Simulation summary

Y2PtTe [R-3m, no. 166]
functional: PBEsol
softest optical mode frequency at q = 0 (negative if unstable): 92.89 cm-1

Au2Bi3 [P63/mmc, no. 194]
functional: PBEsol
softest optical mode frequency at q = 0 (negative if unstable): 28.57 cm-1

Ni3Cu4 [C2/m]
functional: MEAM (force field)
softest optical mode frequency at q = 0 (negative if unstable): 105.9 cm-1

PdAu2Cu2Zn2 [C2/m, no. 12]
functional: PBEsol
softest optical mode frequency at q = 0 (negative if unstable): 67.60 cm-1

Co2PtNi2 [I4/mmm, no. 139]
functional: PBEsol
softest optical mode frequency at q = 0 (negative if unstable): 100.4 cm-1

La2CoCuO6 [R-3, no. 148]
functional: SevenNet-l3i5 (machine-learned potential)
softest optical mode frequency at q = 0 (negative if unstable): -31.82 cm-1

Y3Se2 [R-3c, no. 167]
functional: PBEsol
softest optical mode frequency at q = 0 (negative if unstable): 50.56 cm-1

Ca2ScCu9 [C2/m]
functional: MACE-MPA-0 (machine-learned potential)
softest optical mode frequency at q = 0 (negative if unstable): 72.60 cm-1

Sc4AgZn [P4/mmm]
functional: PET-OMat-S (machine-learned potential)
softest optical mode frequency at q = 0 (negative if unstable): 73.63 cm-1

FeBi2 [I4/mcm]
functional: PET-OMat-S (machine-learned potential)
softest optical mode frequency at q = 0 (negative if unstable): -69.49 cm-1

Ba2Au2SnAs [P-6m2, no. 187]
functional: MACE-MPA-0 (machine-learned potential)
softest optical mode frequency at q = 0 (negative if unstable): 41.61 cm-1

Re2S3Se [P-1]
functional: MACE-MPA-0+D3(BJ) (machine-learned potential)
softest optical mode frequency at q = 0 (negative if unstable): 98.79 cm-1

FeCo4Ni2 [R3m, no. 160]
functional: MACE-MPA-0 (machine-learned potential)
softest optical mode frequency at q = 0 (negative if unstable): 56.41 cm-1

Hf3P [Cmcm, no. 63]
functional: PBEsol
softest optical mode frequency at q = 0 (negative if unstable): 85.07 cm-1

Sc4Ir3Ag [R-3m]
functional: PET-OMat-S (machine-learned potential)
softest optical mode frequency at q = 0 (negative if unstable): 78.99 cm-1

YScCr2O8 [I-4m2, no. 119]
functional: PET-OMat-S (machine-learned potential)
softest optical mode frequency at q = 0 (negative if unstable): 108.0 cm-1

MgPb2SSe2 [Imm2, no. 44]
functional: PET-MAD-S 1.6 (machine-learned potential)
softest optical mode frequency at q = 0 (negative if unstable): 26.78 cm-1

Nb4Ru [C2/m, no. 12]
functional: MACE-MPA-0 (machine-learned potential)
softest optical mode frequency at q = 0 (negative if unstable): 132.0 cm-1

Hf4NiAl [P4/mcc]
functional: PET-OMat-S (machine-learned potential)
softest optical mode frequency at q = 0 (negative if unstable): 62.00 cm-1

Ba5Mg [C2/m]
functional: PBEsol
softest optical mode frequency at q = 0 (negative if unstable): 34.53 cm-1

BaLa2Co [P-3m1]
functional: MACE-MPA-0 (machine-learned potential)
softest optical mode frequency at q = 0 (negative if unstable): 16.34 cm-1

RuNi3Al4 [P4/mmm, no. 123]
functional: PBEsol
softest optical mode frequency at q = 0 (negative if unstable): 110.2 cm-1

TaRh [P2/m]
functional: PET-MAD-S 1.6 (machine-learned potential)
softest optical mode frequency at q = 0 (negative if unstable): 56.14 cm-1

TiV5 [Cmmm, no. 65]
functional: MEAM (force field)
softest optical mode frequency at q = 0 (negative if unstable): 118.9 cm-1

FeAuSb4 [P2/m, no. 10]
functional: SevenNet-l3i5 (machine-learned potential)
softest optical mode frequency at q = 0 (negative if unstable): 49.63 cm-1

Sc2SnO2 [I4/mmm]
functional: rVV10
softest optical mode frequency at q = 0 (negative if unstable): 57.96 cm-1

GdCuO3 [Pnma, no. 62]
functional: PBEsol
softest optical mode frequency at q = 0 (negative if unstable): 72.91 cm-1

InAu2Sb [P4/mmm, no. 123]
functional: PBEsol
softest optical mode frequency at q = 0 (negative if unstable): 24.64 cm-1

CaCo4In6 [I-42m, no. 121]
functional: PBEsol
softest optical mode frequency at q = 0 (negative if unstable): 46.51 cm-1

Rb2LiIrH6 [P-3m1, no. 164]
functional: PET-OMat-S+D3(BJ) (machine-learned potential)
softest optical mode frequency at q = 0 (negative if unstable): 37.71 cm-1

Mg6AgAl [I4/mmm, no. 139]
functional: MACE-MPA-0 (machine-learned potential)
softest optical mode frequency at q = 0 (negative if unstable): 69.26 cm-1

SrCuAs [P-6m2, no. 187]
functional: PBEsol
softest optical mode frequency at q = 0 (negative if unstable): 117.0 cm-1